At the hybrid DFT (HSE06) level, MnO(SO4) in Pnma, #62 shows a calculated E_gap of 1.96 eV.

According to r²SCAN+rVV10, CsBe2GaCl6 in C2/c, #15 has a cesium 5p occupation number per atom of 6.0, an occupied Cs 5p band centre relative to the VBM of -6.40 eV, a gallium 4s occupation number per atom of 1.9, an occupied Ga 4s band centre relative to the VBM of -1.92 eV, a gallium 4p occupation number per atom of 0.7 and a chlorine 3p occupation number per atom of 5.4.